Simulation summary

Crystal, Space group, Functional, Result
Co2ZnSi, Fm-3m, r²SCAN, current spin polarisation (positive for majority spin) 0.00 %; minimum plasma frequency over all directions 4.77 eV; ω_p (maximum over directions) 4.77 eV; resistivity–mean free path product 12.9 10⁻¹⁶ Ω m²; ρ_0λ along the optimal transport axis 12.9 10⁻¹⁶ Ω m²; ρλ along the worst axis 12.9 10⁻¹⁶ Ω m²
HfIrZn, Cmcm, r²SCAN, current spin polarisation (positive for majority spin) 0.00 %; minimum plasma frequency over all directions 3.53 eV; ω_p (maximum over directions) 6.41 eV; resistivity–mean free path product 14.4 10⁻¹⁶ Ω m²; ρ_0λ along the optimal transport axis 10.2 10⁻¹⁶ Ω m²; ρλ along the worst axis 26.7 10⁻¹⁶ Ω m²
cubic Laves phase LuIr₂, -, r²SCAN, current spin polarisation (positive for majority spin) 0.00 %; minimum plasma frequency over all directions 2.71 eV; ω_p (maximum over directions) 2.71 eV; resistivity–mean free path product 21.9 10⁻¹⁶ Ω m²; ρ_0λ along the optimal transport axis 21.9 10⁻¹⁶ Ω m²; ρλ along the worst axis 21.9 10⁻¹⁶ Ω m²
Mn₃Al₂Ge, P4/mmm, r²SCAN, current spin polarisation (positive for majority spin) 0.00 %; minimum plasma frequency over all directions 2.79 eV; ω_p (maximum over directions) 3.76 eV; resistivity–mean free path product 16.9 10⁻¹⁶ Ω m²; ρ_0λ along the optimal transport axis 14.8 10⁻¹⁶ Ω m²; ρλ along the worst axis 24.0 10⁻¹⁶ Ω m²
MnCo5Al6, Cmmm, r²SCAN, current spin polarisation (positive for majority spin) 22 %; minimum plasma frequency over all directions 2.72 eV; ω_p (maximum over directions) 3.54 eV; resistivity–mean free path product 26.6 10⁻¹⁶ Ω m²; ρ_0λ along the optimal transport axis 19.8 10⁻¹⁶ Ω m²; ρλ along the worst axis 32.8 10⁻¹⁶ Ω m²
Y₃Cu₄Si₄, Immm, r²SCAN, current spin polarisation (positive for majority spin) 0.00 %; minimum plasma frequency over all directions 2.43 eV; ω_p (maximum over directions) 3.89 eV; resistivity–mean free path product 30.4 10⁻¹⁶ Ω m²; ρ_0λ along the optimal transport axis 21.8 10⁻¹⁶ Ω m²; ρλ along the worst axis 49.8 10⁻¹⁶ Ω m²
ScMn2Al5, I4/mmm, r²SCAN, current spin polarisation (positive for majority spin) 0.00 %; minimum plasma frequency over all directions 1.36 eV; ω_p (maximum over directions) 3.36 eV; resistivity–mean free path product 24.5 10⁻¹⁶ Ω m²; ρ_0λ along the optimal transport axis 17.6 10⁻¹⁶ Ω m²; ρλ along the worst axis 109.8 10⁻¹⁶ Ω m²
NbRh, P4/mmm, r²SCAN, current spin polarisation (positive for majority spin) 0.00 %; minimum plasma frequency over all directions 7.62 eV; ω_p (maximum over directions) 7.81 eV; resistivity–mean free path product 5.8 10⁻¹⁶ Ω m²; ρ_0λ along the optimal transport axis 5.7 10⁻¹⁶ Ω m²; ρλ along the worst axis 5.9 10⁻¹⁶ Ω m²
NdScSi, I4/mmm, r²SCAN, current spin polarisation (positive for majority spin) 59 %
L21 Ni₂TiGa, -, r²SCAN, current spin polarisation (positive for majority spin) 0.00 %; minimum plasma frequency over all directions 4.11 eV; ω_p (maximum over directions) 4.11 eV; resistivity–mean free path product 9.4 10⁻¹⁶ Ω m²; ρ_0λ along the optimal transport axis 9.4 10⁻¹⁶ Ω m²; ρλ along the worst axis 9.4 10⁻¹⁶ Ω m²
HoFeCo, Imma, r²SCAN, current spin polarisation (positive for majority spin) 19 %; minimum plasma frequency over all directions 3.33 eV; ω_p (maximum over directions) 3.87 eV; resistivity–mean free path product 16.8 10⁻¹⁶ Ω m²; ρ_0λ along the optimal transport axis 13.6 10⁻¹⁶ Ω m²; ρλ along the worst axis 19.3 10⁻¹⁶ Ω m²
Cu₂Al₃, P3̄m1, r²SCAN, current spin polarisation (positive for majority spin) 0.00 %; minimum plasma frequency over all directions 5.79 eV; ω_p (maximum over directions) 6.42 eV; resistivity–mean free path product 14.0 10⁻¹⁶ Ω m²; ρ_0λ along the optimal transport axis 13.3 10⁻¹⁶ Ω m²; ρλ along the worst axis 15.5 10⁻¹⁶ Ω m²
ReMnIr₆, P4/mmm, r²SCAN, current spin polarisation (positive for majority spin) 0.00 %; minimum plasma frequency over all directions 3.13 eV; ω_p (maximum over directions) 5.86 eV; resistivity–mean free path product 9.8 10⁻¹⁶ Ω m²; ρ_0λ along the optimal transport axis 7.4 10⁻¹⁶ Ω m²; ρλ along the worst axis 27.4 10⁻¹⁶ Ω m²
C15 ZrCo2, Fd-3m, r²SCAN, current spin polarisation (positive for majority spin) 50 %; minimum plasma frequency over all directions 3.21 eV; ω_p (maximum over directions) 3.21 eV; resistivity–mean free path product 15.6 10⁻¹⁶ Ω m²; ρ_0λ along the optimal transport axis 15.6 10⁻¹⁶ Ω m²; ρλ along the worst axis 15.6 10⁻¹⁶ Ω m²
ScCu₅, F4̄3m, r²SCAN, current spin polarisation (positive for majority spin) 0.00 %; minimum plasma frequency over all directions 4.09 eV; ω_p (maximum over directions) 4.09 eV; resistivity–mean free path product 12.5 10⁻¹⁶ Ω m²; ρ_0λ along the optimal transport axis 12.5 10⁻¹⁶ Ω m²; ρλ along the worst axis 12.5 10⁻¹⁶ Ω m²
CeCuAl, P6̄2m, r²SCAN, current spin polarisation (positive for majority spin) -44 %; minimum plasma frequency over all directions 1.62 eV; ω_p (maximum over directions) 2.89 eV; resistivity–mean free path product 26.9 10⁻¹⁶ Ω m²; ρ_0λ along the optimal transport axis 15.5 10⁻¹⁶ Ω m²; ρλ along the worst axis 42.2 10⁻¹⁶ Ω m²
CuSb, P63/mmc, r²SCAN, current spin polarisation (positive for majority spin) 0.00 %; minimum plasma frequency over all directions 7.51 eV; ω_p (maximum over directions) 7.94 eV; resistivity–mean free path product 8.7 10⁻¹⁶ Ω m²; ρ_0λ along the optimal transport axis 7.9 10⁻¹⁶ Ω m²; ρλ along the worst axis 9.2 10⁻¹⁶ Ω m²
Nb₂W₃Mo₂, R3̄m, r²SCAN, current spin polarisation (positive for majority spin) 0.00 %; minimum plasma frequency over all directions 6.18 eV; ω_p (maximum over directions) 6.67 eV; resistivity–mean free path product 9.6 10⁻¹⁶ Ω m²; ρ_0λ along the optimal transport axis 9.4 10⁻¹⁶ Ω m²; ρλ along the worst axis 10.0 10⁻¹⁶ Ω m²
MoAl₆, Cmcm, r²SCAN, current spin polarisation (positive for majority spin) 0.00 %; minimum plasma frequency over all directions 3.00 eV; ω_p (maximum over directions) 3.71 eV; resistivity–mean free path product 21.7 10⁻¹⁶ Ω m²; ρ_0λ along the optimal transport axis 16.5 10⁻¹⁶ Ω m²; ρλ along the worst axis 28.8 10⁻¹⁶ Ω m²
Heusler Rh₂MnSn, -, r²SCAN, current spin polarisation (positive for majority spin) 86 %; minimum plasma frequency over all directions 4.84 eV; ω_p (maximum over directions) 4.84 eV; resistivity–mean free path product 15.6 10⁻¹⁶ Ω m²; ρ_0λ along the optimal transport axis 15.6 10⁻¹⁶ Ω m²; ρλ along the worst axis 15.6 10⁻¹⁶ Ω m²
Ir₃Cu, R3̄m, r²SCAN, current spin polarisation (positive for majority spin) 0.00 %; minimum plasma frequency over all directions 6.14 eV; ω_p (maximum over directions) 8.25 eV; resistivity–mean free path product 5.9 10⁻¹⁶ Ω m²; ρ_0λ along the optimal transport axis 5.1 10⁻¹⁶ Ω m²; ρλ along the worst axis 9.0 10⁻¹⁶ Ω m²
FeRh₅Al₄, P4/mmm, r²SCAN, current spin polarisation (positive for majority spin) 42 %; minimum plasma frequency over all directions 3.42 eV; ω_p (maximum over directions) 4.22 eV; resistivity–mean free path product 21.1 10⁻¹⁶ Ω m²; ρ_0λ along the optimal transport axis 17.8 10⁻¹⁶ Ω m²; ρλ along the worst axis 33.4 10⁻¹⁶ Ω m²
YCuSi, P6₃/mmc, r²SCAN, current spin polarisation (positive for majority spin) 0.00 %; minimum plasma frequency over all directions 2.12 eV; ω_p (maximum over directions) 3.16 eV; resistivity–mean free path product 27.1 10⁻¹⁶ Ω m²; ρ_0λ along the optimal transport axis 24.6 10⁻¹⁶ Ω m²; ρλ along the worst axis 33.8 10⁻¹⁶ Ω m²
Co₇Ni₃, Amm2, r²SCAN, current spin polarisation (positive for majority spin) 62 %; minimum plasma frequency over all directions 6.47 eV; ω_p (maximum over directions) 6.69 eV; resistivity–mean free path product 7.7 10⁻¹⁶ Ω m²; ρ_0λ along the optimal transport axis 7.1 10⁻¹⁶ Ω m²; ρλ along the worst axis 9.1 10⁻¹⁶ Ω m²